{"compound": "wurtzite ZnO", "space_group": "P63mc", "system": "vacancy–lithium complex (V_Zn–Li_Zn), Q = -1, S = 1, ~C1", "method": "r²SCAN on HSE06 geometries", "N↑ − N↓ summed over all Li atoms [electrons]": 0.00, "N↑ − N↓ summed over all O atoms [electrons]": 1.88, "N↑ − N↓ summed over all Zn atoms [electrons]": 0.12}